First-principles data

r2SCAN gives an O atom (bonded to 1 In, 1 Ga and 2 Zn; 2.68 Å from the defect) at an O vacancy (charge +2; the missing O was bonded to 1 In, 2 Ga and 1 Zn; nearest metals Ga at 1.9 Å, Ga at 2.0 Å, Zn at 2.1 Å, In at 2.5 Å and Zn at 3.7 Å) in InGaZnO₄ in a low-density amorphous state at 5.24 g/cm³ (remark: not checked against measurements; a learned potential made the glass; includes a lasting rearrangement of the glass; without the cell's charged background, about 0.2 eV higher per unit of positive charge; with the core hole its sign may differ) a ΔE_B(O 1s, initial state) with respect to the pristine-film O average of 0.34 eV and an O 1s BE shift (initial state only, same atom, defective minus pristine) of 0.61 eV.